First-principles data

PBE gives Y3Sb (P63/mmc) a maximum atomic magnetic moment μ_max of 0.22 μ_B, a μ0M of 0.11 T, a magnitude of the spin polarization at the Fermi level of 12 % and an energy of the lowest non-ferromagnetic order relative to the ferromagnetic state of 2 meV per magnetic atom.

r2SCAN+U gives CuTiF6 (P4/mmm) a crystallographic density Dx of 3.06 g cm⁻³ and an electronic DOS g(EF) of 0.271 per eV per atom.